Simulation summary

orthorhombic Co2Si (dicobalt silicide) (Pnma, no. 62), random distribution of interstitial oxygen, concentration of 12.0 per 100 lattice sites, magnetic moments initialized parallel by DFT-PBEsol => minimum O–O nearest-neighbor distance 3.51 angstrom, minimum O–Si nearest-neighbor distance 1.75 angstrom, minimum O–Co nearest-neighbor distance 1.97 angstrom, minimum Si–Si nearest-neighbor distance 2.86 angstrom, minimum Si–Co nearest-neighbor distance 2.15 angstrom, minimum Co–Co nearest-neighbor distance 2.36 angstrom